First-principles data

HfZrO4 (Pc), La on Zr's site next to Y on Zr's site, polar orthorhombic phase, Hf and Zr in alternate (001) planes, charge 0 | r2SCAN (remark: such values missed their lab check) | O 1s binding energy shift relative to defect-free bulk in the initial-state approximation (single atom 1.7 Å from the defect centre): 2.63 eV | O 1s binding energy shift relative to defect-free bulk in the initial-state approximation (single atom 1.9 Å from the defect centre): -0.12 eV | O 1s binding energy shift relative to defect-free bulk in the initial-state approximation (single atom 2.3 Å from the defect centre): -0.30 eV | initial-state O 1s core-level binding-energy shift relative to the perfect crystal, averaged over 2 atoms 2.7 Å from the defect center: -0.14 eV | O 1s binding energy shift relative to defect-free bulk in the initial-state approximation (single atom 2.8 Å from the defect centre): -0.32 eV | O 1s binding energy shift relative to defect-free bulk in the initial-state approximation (single atom 3.0 Å from the defect centre): 2.92 eV
monoclinic Ga2O3, defect pair of C at the O position and a Li interstitial (C_O–Li_i), charge -1, on the O site with 4 Ga at 1.87 to 2.07 Å | r2SCAN (remark: such values missed their lab check) | initial-state O 1s core-level binding-energy shift relative to the perfect crystal, averaged over 2 atoms 2.2 Å from the defect center: -0.58 eV | O 1s binding energy shift relative to defect-free bulk in the initial-state approximation (single atom 2.3 Å from the defect centre): -0.35 eV | initial-state O 1s core-level binding-energy shift relative to the perfect crystal, averaged over 2 atoms 3.1 Å from the defect center: -0.69 eV | O 1s binding energy shift relative to defect-free bulk in the initial-state approximation (single atom 3.8 Å from the defect centre): -0.89 eV | initial-state O 1s core-level binding-energy shift relative to the perfect crystal, averaged over 2 atoms 3.9 Å from the defect center: -0.56 eV
hexagonal La2O3 (P-3m1), defect pair of Si at the La position and a H interstitial (Si_La–H_i), charge 0 | r2SCAN (remark: such values missed their lab check) | initial-state O 1s core-level binding-energy shift relative to the perfect crystal, averaged over 2 atoms 4.2 Å from the defect center: 0.00 eV | O 1s binding energy shift relative to defect-free bulk in the initial-state approximation (single atom 4.9 Å from the defect centre): 0.05 eV | O 1s binding energy shift relative to defect-free bulk in the initial-state approximation (single atom 5.5 Å from the defect centre): -0.32 eV
cubic Y2O3 (Ia-3), defect pair of Al at the Y position and Al at the Y position (AlY–AlY), charge 0, on the Y site with 6 O at 2.25 to 2.33 Å and the Y site with 6 O at 2.28 Å | r2SCAN (remark: such values missed their lab check) | O 1s binding energy shift relative to defect-free bulk in the initial-state approximation (single atom 3.4 Å from the defect centre): -0.52 eV | O 1s binding energy shift relative to defect-free bulk in the initial-state approximation (single atom 3.6 Å from the defect centre): -0.08 eV | O 1s binding energy shift relative to defect-free bulk in the initial-state approximation (single atom 3.7 Å from the defect centre): 0.06 eV | O 1s binding energy shift relative to defect-free bulk in the initial-state approximation (single atom 3.8 Å from the defect centre): 0.10 eV | O 1s binding energy shift relative to defect-free bulk in the initial-state approximation (single atom 5.2 Å from the defect centre): -0.23 eV
α-quartz SiO2, defect pair of Ga at the Si position and a Na interstitial (Ga_Si–Na_i), charge 0 | r2SCAN (remark: such values missed their lab check) | O 1s binding energy shift relative to defect-free bulk in the initial-state approximation (single atom 3.3 Å from the defect centre): 0.19 eV | O 1s binding energy shift relative to defect-free bulk in the initial-state approximation (single atom 3.4 Å from the defect centre): 0.60 eV | initial-state O 1s core-level binding-energy shift relative to the perfect crystal (single atom 3.5 Å from the defect center, lower value of the 2 inequivalent sites at that distance): 0.46 eV | initial-state chemical shift of the oxygen 1s binding energy, referenced to the perfect lattice, for the atom with the higher value of 2 distinct kinds lying 3.5 Å from the centre of the defect: 0.64 eV | Si 2p binding energy shift relative to defect-free bulk in the initial-state approximation (single atom 3.5 Å from the defect centre): -0.55 eV | Si 2p binding energy shift relative to defect-free bulk in the initial-state approximation (single atom 3.9 Å from the defect centre): -0.54 eV
baddeleyite (ZrO2), defect pair of Ta at the Zr position and an O interstitial (Ta_Zr–O_i), charge -1 | r2SCAN (remark: such values missed their lab check) | O 1s binding energy shift relative to defect-free bulk in the initial-state approximation (single atom 1.0 Å from the defect centre): -0.61 eV | O 1s binding energy shift relative to defect-free bulk in the initial-state approximation (single atom 1.9 Å from the defect centre): -0.21 eV | O 1s binding energy shift relative to defect-free bulk in the initial-state approximation (single atom 2.0 Å from the defect centre): -0.08 eV | O 1s binding energy shift relative to defect-free bulk in the initial-state approximation (single atom 2.1 Å from the defect centre): -0.22 eV | O 1s binding energy shift relative to defect-free bulk in the initial-state approximation (single atom 2.4 Å from the defect centre): 0.01 eV | O 1s binding energy shift relative to defect-free bulk in the initial-state approximation (single atom 2.5 Å from the defect centre): 0.18 eV
tetragonal HfSiO4 (I41/amd), defect pair of Al at the Si position and Al at the Si position (AlSi–AlSi), charge 0 | r2SCAN (remark: such values missed their lab check) | O 1s binding energy shift relative to defect-free bulk in the initial-state approximation (single atom 1.5 Å from the defect centre): 2.77 eV | O 1s binding energy shift relative to defect-free bulk in the initial-state approximation (single atom 1.7 Å from the defect centre): 2.96 eV | initial-state O 1s core-level binding-energy shift relative to the perfect crystal, averaged over 2 atoms 2.0 Å from the defect center: -0.80 eV | O 1s binding energy shift relative to defect-free bulk in the initial-state approximation (single atom 2.2 Å from the defect centre): -0.87 eV | O 1s binding energy shift relative to defect-free bulk in the initial-state approximation (single atom 2.3 Å from the defect centre): -0.54 eV | initial-state O 1s core-level binding-energy shift relative to the perfect crystal (single atom 3.4 Å from the defect center, lower value of the 2 inequivalent sites at that distance): -0.67 eV
monoclinic HfO2 (P21/c), defect pair of Sc at the Hf position and W at the Hf position (ScHf–WHf), charge +1 | r2SCAN (remark: such values missed their lab check) | O 1s binding energy shift relative to defect-free bulk in the initial-state approximation (single atom 1.2 Å from the defect centre): 0.79 eV | O 1s binding energy shift relative to defect-free bulk in the initial-state approximation (single atom 1.3 Å from the defect centre): 1.26 eV | O 1s binding energy shift relative to defect-free bulk in the initial-state approximation (single atom 2.4 Å from the defect centre): 1.53 eV | O 1s binding energy shift relative to defect-free bulk in the initial-state approximation (single atom 2.5 Å from the defect centre): -0.10 eV | initial-state O 1s core-level binding-energy shift relative to the perfect crystal (single atom 2.6 Å from the defect center, lower value of the 2 inequivalent sites at that distance): 0.05 eV | initial-state chemical shift of the oxygen 1s binding energy, referenced to the perfect lattice, for the atom with the higher value of 2 distinct kinds lying 2.6 Å from the centre of the defect: 0.38 eV
cubic Sc2O3, defect pair of an O vacancy and a H interstitial (V_O–H_i), charge -1 | r2SCAN (remark: such values missed their lab check) | O 1s binding energy shift relative to defect-free bulk in the initial-state approximation (single atom 2.5 Å from the defect centre): -0.21 eV | initial-state O 1s core-level binding-energy shift relative to the perfect crystal (single atom 2.7 Å from the defect center, lower value of the 2 inequivalent sites at that distance): -0.24 eV | initial-state chemical shift of the oxygen 1s binding energy, referenced to the perfect lattice, for the atom with the higher value of 2 distinct kinds lying 2.7 Å from the centre of the defect: -0.12 eV | O 1s binding energy shift relative to defect-free bulk in the initial-state approximation (single atom 2.8 Å from the defect centre): -0.17 eV | initial-state O 1s core-level binding-energy shift relative to the perfect crystal, averaged over 2 atoms 2.9 Å from the defect center: -0.39 eV | O 1s binding energy shift relative to defect-free bulk in the initial-state approximation (single atom 3.0 Å from the defect centre): -0.18 eV
rutile GeO2, defect pair of As at the Ge position and Sb at the Ge position (AsGe–SbGe), charge 0 | r2SCAN (remark: such values missed their lab check) | initial-state O 1s core-level binding-energy shift relative to the perfect crystal, averaged over 2 atoms 1.4 Å from the defect center: -0.37 eV | O 1s BE(defective) − BE(pristine), initial state only, 2-atom mean for the lower-valued of 2 kinds of site at 2.5 Å from the defect centre: -0.28 eV | oxygen 1s initial-state chemical shift in binding energy, referenced to the perfect lattice and averaged over the 2 atoms in the higher-valued of 2 distinct sets lying 2.5 Å from the centre of the defect: 0.33 eV | initial-state O 1s core-level binding-energy shift relative to the perfect crystal, averaged over 2 atoms 3.2 Å from the defect center: -0.07 eV | initial-state O 1s core-level binding-energy shift relative to the perfect crystal, averaged over 2 atoms 3.3 Å from the defect center: 0.35 eV | initial-state O 1s core-level binding-energy shift relative to the perfect crystal, averaged over 2 atoms 3.6 Å from the defect center: -0.01 eV
α-Al2O3, defect pair of Ga at the Al position and Si at the Al position (GaAl–SiAl), charge -1 | r2SCAN (remark: such values missed their lab check) | initial-state O 1s core-level binding-energy shift relative to the perfect crystal, averaged over 3 atoms 1.6 Å from the defect center: -0.49 eV | initial-state O 1s core-level binding-energy shift relative to the perfect crystal, averaged over 3 atoms 2.7 Å from the defect center: -1.44 eV | initial-state O 1s core-level binding-energy shift relative to the perfect crystal, averaged over 3 atoms 3.0 Å from the defect center: -0.01 eV | initial-state O 1s core-level binding-energy shift relative to the perfect crystal, averaged over 2 atoms 4.3 Å from the defect center: -0.29 eV | initial-state O 1s core-level binding-energy shift relative to the perfect crystal, averaged over 3 atoms 4.6 Å from the defect center: -0.84 eV